{"formula": "GaLi3", "sg": "Pm-3m, cubic", "xc": "PBE", "net moment [μB per atom]": 0.00}
{"formula": "W2BeO7", "sg": "C2, monoclinic", "xc": "r2SCAN", "net moment [μB per atom]": 0.00}
{"formula": "RbNa3Mg4F12", "sg": "R32", "xc": "r2SCAN", "density [g/cm³]": 3.34, "cohesive energy [eV/atom]": 4.56}
{"formula": "Cd2LiBr2Cl3", "sg": "P3m1, trigonal", "xc": "r2SCAN+D4", "static permittivity": 7.8}
{"formula": "PbNaF3", "sg": "R3c, rhombohedral", "xc": "r2SCAN", "energy of formation [eV per atom]": -2.70}
{"formula": "NbBe7O9F", "sg": "P2, monoclinic", "xc": "at 0 K, r2SCAN", "largest clamped Pockels coefficient r [pm/V]": 34.73, "clamped n³r in the best direction [pm/V]": 272.0, "largest clamped n³r over the permittivity along the field [pm/V]": 15.99}
{"formula": "NaGe2H2(OH)", "sg": "P-3m1", "xc": "an optimally tuned hybrid (PBE-based, with a spin-orbit correction)", "calculated excess of the least direct gap over the band gap, by the optimally tuned hybrid [eV]": 0.00}
{"formula": "scandium sesquitelluride", "sg": "Immm, orthorhombic", "xc": "r2SCAN+rVV10", "energy of formation [eV per atom]": -1.41}